Calculated properties

Formula  System  Functional  Remark  Initial-state N 1s binding-energy shift from the perfect crystal (one atom 2.1 Å from the defect's centre) [eV]  Initial-state N 1s binding-energy shift from the perfect crystal (one atom 2.2 Å from the defect's centre) [eV]  Initial-state N 1s binding-energy shift from the perfect crystal (one atom 2.3 Å from the defect's centre) [eV]  Initial-state Si 2p binding-energy shift from the perfect crystal (mean over 2 atoms 2.4 Å from the defect's centre) [eV]  Initial-state N 1s binding-energy shift from the perfect crystal (one atom 2.5 Å from the defect's centre) [eV]  Initial-state Si 2p binding-energy shift from the perfect crystal (one atom 2.7 Å from the defect's centre) [eV]
β-silicon nitride  C-for-N substitution next to an Al-for-Si substitution, charge state 0, at the N site with 3 Si neighbors at 1.73 Å  DFT-r2SCAN  such values missed their lab check  -1.05  2.65  -1.00  -0.21  -0.86  0.16